Computed values

* adsorbed AlClI$_{3}$ on Al-terminated NiAl(100): rev-vdW-DF2 (remark: an adsorbate has partly split; some starts fell apart, so it may be short-lived) shortest Al(adsorbate)–Al(surface) bond length 2.50 angstrom, d$_{min}$(Cl–Al), adsorbate Cl to surface Al 2.32 angstrom, d$_{min}$(I–Al), adsorbate I to surface Al 2.67 angstrom, intramolecular Al–Cl bond length of the adsorbed species 2.52 angstrom, maximum Al-I bond length within the adsorbate 3.16 angstrom